Calculated properties

rev-vdW-DF2//r2SCAN+rVV10 predicts that the reaction Hf(PMe3)* + PMe3(g) → Hf(PMe3)2* at the added Hf atom (originally bonded to 6 F) on HfF4(100) with a single HfF4 unit added (surface unit cell of 1.52 nm²) (remark: not checked against measurements; a state may be metastable) has a reaction energy of ligand uptake of -1.12 eV.
detailed balance with unit sticking on r2SCAN+rVV10//rev-vdW-DF2 gives SiH3OCH(CH3)2/C49-TiSi2(021) (Si-terminated, a < c < b) (remark: the same calculation in rev-vdW-DF2 missed its lab check on binding energies) a log10(k_des/s⁻¹) at 200 °C of 11.3, a log10(k_des/s⁻¹) at 300 °C of 12.3 and a log10(k_des/s⁻¹) at 400 °C of 12.9.
DD-r2SCAN + one-dimensional multiphonon theory with HSE06 coupling gives the hydrogen-hydrogen pair (H(i)–H(i)) in m-HfO2 (M_tot = 1 μ_B at q = -1, M_tot = 0 μ_B at q = -2, metastable state at q = -2) (remark: one charge is never the lowest (negative U); the pair isn't bound at some charges; one vibration describes it poorly; such values missed their lab check badly, and real capture can be far faster) an electron capture cross section by direct multiphonon emission at 300 K for the defect in charge state -1 of 1.1e-15 cm².
r2SCAN+rVV10 gives the reaction Si2H6(g) → Si2H5* + H* (dissociative adsorption) at the two atoms of one dimer (bare Si and bare Si) on clean Si0.25Ge0.75(001)-2×1, strained to the lattice of Si (−3.0%) (2.36 nm² cell) (remark: not checked against measurements; one random arrangement of the alloy) an energy of adsorption before reaction, with negative values for bound states of -0.64 eV and a reaction energy from separated reactants to product of -2.50 eV.
DFT-PBEsol gives the step along [010] on the Al-terminated (100) surface of cubic NiAl (space group Pm-3m) (unreconstructed, one layer high, from the vicinal (401) surface with terraces 11.4 Å wide, second lowest-energy edge termination in PBEsol at midway chemical potentials, whose least coordinated atom is Al with 6 neighbours, with 0.5 more Al atoms per period than the crystal and its terraces would have, mean over the Al atoms with 9 neighbours within 2.98 Å) an atomic shift from the bulk-truncated position perpendicular to the vicinal plane (positive toward the vacuum) of 0.02 angstrom and a mean bond-length relaxation (d − d_bulk)/d_bulk of 1.1 %.
HSE06 + Boltzmann transport with a constant mean free path predicts that hexagonal YAgSi (space group P-62m) (r²SCAN geometry) (remark: not checked against measurements) has an orbital contribution to the transverse MR ratio (3-axis avg., B·λ = 100 T·nm) of 3.9 %, an orbital contribution to the transverse MR ratio (3-axis avg., B·λ = 1000 T·nm) of 140 %, a longitudinal orbital magnetoresistance Δρ/ρ at Bℓ = 100 T nm, averaged over three axes of 1.2 % and a longitudinal orbital magnetoresistance Δρ/ρ at Bℓ = 1000 T nm, averaged over three axes of 19 %.
transition-state theory on HSE06-D3(BJ)//r2SCAN+rVV10 gives the reaction Si-H* + HfCp2Me2 → Si-Me* + HfH(C5H5)2Me (HfCp2Me2 = bis(cyclopentadienyl)dimethylhafnium) on Si(100) (2×1) reconstructed surface with every dimer atom capped by one H (A = 1.18 nm², P = 10 Pa) (remark: r2SCAN+rVV10 missed its lab check on sticking probabilities; with estimated vibrations) a log10 of the first-order rate constant for reaction of the adsorbed species, in s⁻¹, at 250 °C of 0.7.
HISS + one-dimensional multiphonon theory with HSE06 coupling predicts that rhodium in an interstitial position (Rh(i)) in β-Si3N4 (total spin moment of 0 μB in the -1 charge state and 1 μB in the -2 charge state) (remark: one charge is never the lowest (negative U); such values missed their lab check badly, and real capture can be far faster) has an electron capture cross section by direct multiphonon emission at 300 K for the defect in charge state -1 of 2.4e-20 cm².